At the r²SCAN+rVV10//rev-vdW-DF2 level, the CH₃CCH* → CH₃CC* + H* step on the (001) face of Al/Cu-terminated η2-CuAl, indexed with b < c < a (remark: the same calculation in rev-vdW-DF2 missed its lab check) shows a forward activation barrier from the adsorbed reactant of 1.58 eV and a TS energy vs. gas-phase reactant of -0.36 eV.

At the rev-vdW-DF2 level, C₂H₆(ads) → C₂H₅(ads) + H(ads) on C54-TiSi₂(131) (Si/Ti termination, a < b < c) (remark: not checked against measurements) shows a ΔE_rxn (species adsorbed separately) of 0.26 eV.

According to optB88-vdW on rev-vdW-DF2 geometries, an ordered monolayer of the carboxylic acid C12H25NO2 (R-COOH → RCOO* + ½ H2, R = 11-aminoundecyl) on pristine Ta(110) (packing density 3.72 molecules/nm², 2 per supercell) (remark: not checked against measurements; noisy by about 0.05 eV) has a substrate work function before coating of 4.99 eV.

According to rev-vdW-DF2//r²SCAN+rVV10, the reaction O-H* + Sn(NMe2)4 → O-Sn(NMe2)3* + HNMe2 (first ligand exchange) on 2×1-reconstructed Ge(100) with OH and H sharing each dimer and no alternation of the OH side along the row (1.28 nm² surface cell) (remark: r2SCAN+rVV10 missed its lab check on barriers) has an activation energy from the adsorbed state of 0.05 eV, an energy of the transition state above the separated reactants of -0.98 eV, a barrier for the back reaction of the adsorbed products of 0.35 eV and an overall reaction barrier, maximum energy rise from any state to a subsequent state, including product desorption of 0.33 eV.

According to RPBE//rev-vdW-DF2, the reaction IrCl(CO)3* → IrCl(CO)2* + CO* on Ir(111) precovered with 6.8 Cl per nm² (1.03 nm² cell) (remark: the layer rearranges into a higher form than its reference, and a lower one may exist) has a TS energy vs. gas-phase reactant of 1.15 eV and a transition-state energy relative to that on the clean surface, both referenced to the gas phase of 2.69 eV.

According to HSE06 on r²SCAN geometries, a Ga atom (bonded to 4 O at 1.82 to 1.88 Å) in amorphous Ga-Zn oxide (Ga:Zn = 1:2) (defect-free, quenched sample 6) (remark: such values missed their lab check; a learned potential made the glass) has a ⁷¹Ga C_Q of -7.6 MHz.

According to RPBE//rev-vdW-DF2, F–Si bond cleavage in adsorbed SiF on Pt(111), leaving F* and Si* (remark: not checked against measurements) has a ΔE_rxn (species adsorbed separately) of 2.55 eV.

According to RPBE, a single Ir adatom on Ni(111) under 1.5% of biaxial compression (remark: not checked against measurements) has an Ed (hopping, easiest direction) of 0.034 eV.

At the ωB97M-V/SMD//B3LYP-D4 with 12 explicit outer waters level, aqueous [Co(C6H4O7)(H2O)3]⁻ (octahedral, singlet, ligand bound by 1 alcohol O and 2 carboxyl O; ligand, in any protonation state: citrate) shows a total IAO charge on the outer water molecules of -0.15 e.

At the harmonic transition-state theory on rev-vdW-DF2 level, the reaction SiH3Cl* → SiH2Cl* + H* on Si-terminated tetragonal MoSi2(112) precovered with 16.9 F per nm² (1.24 nm² cell) (remark: this method missed its lab check on clean surfaces' barriers; the surface itself rearranges; the layer has a lower arrangement that the search missed; the layer rearranges into a higher form than its reference, and a lower one may exist; may include a further rebuilding of the surface) shows a log10 of the forward rate constant in s⁻¹ at 200 °C of -8.0, a log10 of the forward rate constant in s⁻¹ at 300 °C of -4.7 and a log10 of the forward rate constant in s⁻¹ at 400 °C of -2.3.

According to HSE06, Ru at an interstitial site in ordered Ga₀.₅Al₀.₅Sb [P-4m2] (atomically ordered alloy) (remark: a lower state may be missing; spin-orbit coupling matters here, and is left out; less sure for a partly filled d or f shell; this method missed its lab check) has a (+/0) CTL above the VBM of 0.13 eV and a donor ionization energy (+/0) of 0.97 eV.

According to ωB97M(2) with measured sublimation enthalpies, the reaction 4 TiCpCl3(g) + 30 H2(g) → Ti(s) + 3 TiCl4(g) + 20 CH4(g) (remark: the same calculation in ωB97M-V missed its lab check) has a ΔrH(298 K) of -16.41 eV.

At the r2SCAN level, a Si vacancy with added H near the interface of nitrided SiO2 on 4H-SiC(11-20) (2.2 Å into the 4H-SiC from interface 1) (remark: one site in one model; the defect moves or rebonds away from this site; includes a wider rearrangement of the stack; not checked against measurements) shows an Eb (positive = bound) vs. H_i at 6.8 Å depth in 4H-SiC, EF = (EV + EC)/2 of 4H-SiC of 3.96 eV.

At the ωB97M-V/C-PCM//B3LYP-D4 level, the reaction of the F⁻ anion with Si(OH)₂F–OSi(OH)₃ (model compound for SiO₂) that cleaves the Si–O linkage in water (4 additional explicit water molecules, 1 M etchant, associative mechanism) (remark: this method missed its lab check) shows an activation free energy at 25 °C (largest rise from the reactants or any earlier minimum) of 60.3 kJ/mol and a log10 of the pseudo-first-order Eyring rate constant per bond in s⁻¹ at 25 °C and 1 mol/L etchant of 2.2.

At the r2SCAN level, an In atom (bonded to 4 O and 1 H; to 5 O without the defect; 2.03 Å from the defect) at an O vacancy holding one H (charge +1; as H on metal; the missing O was bonded to 2 In and 2 Zn; nearest metals Zn at 2.0 Å, Zn at 2.0 Å, In at 2.2 Å, In at 2.9 Å and Zn at 3.2 Å) in amorphous oxide of In and Zn in the atomic ratio 1:5 (remark: such values missed their lab check, which had only other elements; a learned potential made the glass) shows a ¹¹⁵In C_Q of -313 MHz and a ηQ of 0.76.

At the r2SCAN level, an O atom (bonded to 3 In; 3.98 Å from the defect) at an O vacancy holding one H (charge -1; as H on metal; the missing O was bonded to 2 In, 1 Ga and 1 Zn; nearest metals Ga at 1.8 Å, In at 2.1 Å, In at 2.2 Å, Zn at 2.2 Å and In at 3.5 Å) in non-crystalline In–Ga–Zn oxide with [In]:[Ga]:[Zn] = 5:1:3 (remark: such values missed their lab check; a learned potential made the glass; it may ionize in a larger cell; metals trap two of the electrons, and in HSE06 such forms are almost never as stable as charge +1; the sign means little, as η is near 1) shows an electric quadrupole coupling constant C_Q of the O-17 nucleus of -4.06 MHz and a ηQ of 0.94.

According to B3LYP-D4/C-PCM, the intermediate in the aqueous oxidation of the Si-H bond of Si(OSiH3)(SiH3)2-H (a cluster model of silicon's native oxide) by ClO⁻ (3 further explicit waters, etchant at 1 mol/L, multistep oxidation; at this point: adduct) has a Si–H distance to the leaving group of 1.494 Å.

According to HSE06 on r²SCAN+rVV10 geometries, Hf₀.₅Zr₀.₅O₂ in the orthorhombic Pbcn structure with 6.25% Sn substitution on the cation sublattice (epitaxial constraint: polar phase (001), biaxial strain -2%, orientation of lowest energy for this phase, 1 SQS, Hf₁₅Zr₁₅Sn₂O₆₄) (remark: not checked against measurements) has a total energy relative to the ferroelectric orthorhombic (Pca2_1) film of -44.5 meV per formula unit.

At the LDA level, zb-AlN:Li,Ta with Li on 16.7% and Ta on 16.7% of cation sites (fully relaxed, single Al₃₂Li₈Ta₈N₄₈ SQS) (remark: not checked against measurements) shows a lattice constant a of 4.438 Å.

According to B2GP-PLYP-D3(BJ)//ωB97X-D3(BJ), the gas-phase dissociative electron attachment e⁻ + PtCp2 → PtCp⁻ + Cp (remark: not checked against measurements) has a thermochemical threshold at 0 K of 2.09 eV.

According to rev-vdW-DF2 on r²SCAN+rVV10 geometries, the reaction Si-CH3 + CH3OH → Si-OCH3 + CH4 of one molecule with one Si-CH3 bond in hydrogenated amorphous silicon carbide (a-SiC:H, 42 at.% H, Si₄₀C₄₄H₆₀ cell) (minimum over the sampled bonds of this type) (remark: barely checked against measurements; the glass is a bond-switching model; probably about 0.2 eV too low, to judge by coupled cluster on molecules) has an ETS (vs. free gas + empty glass) of 1.61 eV.

According to rev-vdW-DF2//r²SCAN+rVV10, the reaction I* + H* → HI(g) (recombinative desorption) at neighbouring atoms of two dimers in one row (Ge-I and Sn-H) on otherwise clean Ge(001)-(2×1) surface (2.56 nm² surface cell) (remark: not checked against measurements) has a reaction energy with products at infinite separation of 1.38 eV.

At the PBEsol level, the band of the bend of OH bonded to two Zn (the lower in wavenumber of 2 such; one mode per cell) at the reacting site before the step O-SiH3* + H2O → O-SiH2(OH)* + H2 (earlier: SiH3(NiPr2) binds at O-H and loses NiPr2 as HNiPr2) on amorphous InGaZnO₄ with 6.9 OH/nm² (cell area 1.2 nm²) (remark: such values missed their lab check in r2SCAN+rVV10; one small patch, and a learned potential made the glass) shows a harm. freq. of 711 1/cm.

At the r2SCAN level, a Zn atom (bonded to 4 O; 3.13 Å from the defect) at an O vacancy (charge +2; the missing O was bonded to 1 Ga and 2 Zn; nearest metals Zn at 1.8 Å, Zn at 1.8 Å, Ga at 2.9 Å, Zn at 3.1 Å and Zn at 3.5 Å) in amorphous oxide of Ga and Zn in the atomic ratio 1:5 (remark: such values missed their lab check; a learned potential made the glass) shows a ⁶⁷Zn quadrupolar coupling constant C_Q of -19.0 MHz and a ηQ of 0.61.

According to RPBE on rescaled rev-vdW-DF2 geometries, outward hopping of atomic F at the W(100) facet (F coverage 1.2 nm⁻², lowest-energy subsurface site (depth ≤ 2.15 Å) → lowest-energy adsorption site) (remark: not checked against measurements) has an overall energy barrier without zero-point correction of 0.34 eV.

According to harmonic transition-state theory on optB88-vdW//rev-vdW-DF2, the surface reaction (CH₃)₃CNH₂_ads → CH₃C(CH₂)(CH₃)NH₂_ads + H_ads on Mo(110) with 10.7 × 10¹⁴ cm⁻² of preadsorbed NH (surface cell area 1.12 nm²) (remark: the same calculation in rev-vdW-DF2 missed its lab check on clean surfaces' barriers; may be too fast, as any rise to the separated fragments isn't counted) has a log10 of the forward rate constant in s⁻¹ at 200 °C of -0.6, a log10 of the forward rate constant in s⁻¹ at 300 °C of 1.6, a log10 of the forward rate constant in s⁻¹ at 400 °C of 3.1 and a log10 of the reactive sticking coefficient at 300 °C, neglecting site blocking by the layer of -9.9.

At the rev-vdW-DF2 level, Hf(CH3O)(MeCp)2(CH3) adsorbed on Hf/N-terminated HfN(100) shows a change in zero-point vibrational energy (ZPVE) upon adsorption of -0.06 eV, a sum of net atomic Bader charges over the adsorbate of -0.84 e, a Δφ on adsorption at 1.54 nm² per adsorbate of -0.14 eV and a harmonic ν_max of the adsorbate of 3128 1/cm.

At the LC-ωPBE-D3(BJ)/SMD//B3LYP-D4 level, the Ge-Ge bond oxidation of GeH(OH)₂-GeH₃ (germanium cluster model) by H₂O₂ with HCl in aqueous solution (3 extra waters included explicitly, relative to the preassociated etchant at 1 M, multistep oxidation path) (remark: this method missed its lab check; the change with temperature is unreliable; B3LYP-D4 and ωB97M-V disagree, so the saddle may be misplaced; ωB97M-V's barriers for Ge and SiGe are far above those from measured etch rates) shows a log10 of the pseudo-first-order Eyring rate constant per bond in s⁻¹ at 80 °C and 1 mol/L preassociated etchant of -13.6.

At the harmonic transition-state theory on r²SCAN+rVV10//rev-vdW-DF2 level, the reaction AlH3(N(CH3)3)* → AlH2(N(CH3)3)* + H* on Al/Sc-terminated Al3Sc(111) precovered with 5.2 I per nm² (1.16 nm² cell) (remark: the same calculation in rev-vdW-DF2 missed its lab check on clean surfaces' barriers; may be too fast, as any rise to the separated fragments isn't counted) shows a log10 of the reactive sticking coefficient at 300 °C, neglecting site blocking by the layer of 0.0.

At the r2SCAN level, an O atom (bonded to 2 Ga and 1 Zn; 3.21 Å from the defect) at an O vacancy (charge +2; the missing O was bonded to 2 Ga and 1 Zn; nearest metals Ga at 2.1 Å, Zn at 2.1 Å, Ga at 2.5 Å, Zn at 2.8 Å and Ga at 3.1 Å) in amorphous oxide of Ga and Zn in the atomic ratio 2:1 (remark: such values missed their lab check; a learned potential made the glass; includes a lasting rearrangement of the glass) shows an electric quadrupole coupling constant C_Q of the O-17 nucleus of 5.18 MHz and a ηQ of 0.76.

At the r²SCAN-D4/SMD//B3LYP-D4 level, the aqueous reaction Si(NH₂)₃-NH₂ + F⁻ (Si–N cleavage, SiN_x cluster model) (6 additional explicit water molecules, 1 M etchant, associative mechanism) (remark: this method missed its lab check; the change with temperature is unreliable; ωB97M-V's Si-N barriers are far below those from measured etch rates) shows a log10 of the pseudo-first-order Eyring rate constant per bond in s⁻¹ at 80 °C and 1 mol/L etchant of 5.7.

According to r²SCAN ΔSCF, a random atom in amorphous In-Ga oxide (In:Ga = 1:1) (defect-free) (remark: not checked against measurements; a learned potential made the glass) has an In 3d core-level shift (CLS) averaged over 16 sites and referenced to the mean In binding energy in the defect-free film of -0.11 eV, an In 3d core-level binding energy shift relative to the In average in the defect-free film (minimum over 16 sites) of -0.74 eV, an In 3d core-level binding energy shift relative to the In average in the defect-free film (maximum over 16 sites) of 0.51 eV, a dispersion (1 s.d.) of indium 3d core-level shifts among 16 sites of 0.28 eV, an avg. ΔBE(In 3d) (5 sites bonded to 5 O, vs. mean In BE of the defect-free film) of 0.01 eV and an avg. ΔBE(In 3d) (10 sites bonded to 6 O, vs. mean In BE of the defect-free film) of -0.14 eV.